According to r²SCAN-D4//PBE0-D3(BJ), the gas-phase reaction Ca(OiPr)2 → Ca(OiPr) + OiPr (remark: not checked against measurements) has a bond-breaking enthalpy at 298 K of 386.6 kJ/mol.
At the ωB97M(2)//PBE0-D3(BJ) level, the gas-phase reaction MoF4(OH) → MoF4 + OH (remark: not checked against measurements) shows a bond-breaking enthalpy at 298 K of 339.7 kJ/mol.
At the PBE0-D3(BJ) level, the gas-phase reaction ZrF3Cl → ZrF2Cl + F (remark: not checked against measurements) shows a bond-breaking enthalpy at 298 K of 631.2 kJ/mol and an entropy change of the reaction at 298 K and 1 bar of 145 J/(mol K).
According to ωB97M(2)//PBE0-D3(BJ), the gas-phase reaction GaH2Ph → GaH2 + Ph (remark: not checked against measurements) has a bond-breaking enthalpy at 298 K of 372.8 kJ/mol.
According to PBE0-D3(BJ), the gas-phase reaction GeMe(NH2)3 → Ge(NH2)3 + Me has a bond-breaking enthalpy at 298 K of 313.5 kJ/mol and an entropy change of the reaction at 298 K and 1 bar of 157 J/(mol K).
At the ωB97M(2)//PBE0-D3(BJ) level, the gas-phase reaction Ca(dmp)2 → Ca(dmp) + dmp (dmp: 3-dimethylaminopropyl) (remark: not checked against measurements) shows a bond-breaking enthalpy at 298 K of 275.9 kJ/mol.
According to PBE0-D3(BJ), the gas-phase reaction Zn(NMe2) → Zn + NMe2 (remark: not checked against measurements) has a bond-breaking enthalpy at 298 K of 42.5 kJ/mol and an entropy change of the reaction at 298 K and 1 bar of 114 J/(mol K).
At the ωB97M(2)//PBE0-D3(BJ) level, the gas-phase reaction Se(NEt2)2 → Se(NEt2) + NEt2 (remark: not checked against measurements) shows a bond-breaking enthalpy at 298 K of 179.9 kJ/mol.